When the scandium indium aluminum nitride Sc$_2$InAlN$_4$ (space group No. 65) is calculated with PBEsol (remark: doubtful), the electron effective mass is 0.27 m_e.